DFT results

- CaP2N4 (space group I-4, tetragonal): evGW0 from PBE evGW0 direct band gap 7.13 eV
- SrBe3O4 (space group P-62c, hexagonal): evGW0 from r²SCAN evGW0 direct band gap 7.08 eV
- elpasolite Cs2KScCl6 (space group Fm-3m): evGW0 from r²SCAN evGW0 direct band gap 8.35 eV
- ZrSeS2 (space group P21/m, monoclinic): evGW0 from PBE evGW0 direct band gap 1.79 eV
- RbBa2Nb3O10 (space group Cmcm, orthorhombic): evGW0 from r²SCAN evGW0 direct band gap 3.32 eV
- anti-PbCl2-type dirubidium sulfide: evGW0 from PBE evGW0 direct band gap 4.11 eV
- Li2ZrTeO6 (space group R3, rhombohedral): evGW0 from r²SCAN evGW0 direct band gap 6.26 eV
- β-cadmium metaphosphate: evGW0 from r²SCAN evGW0 direct band gap 7.57 eV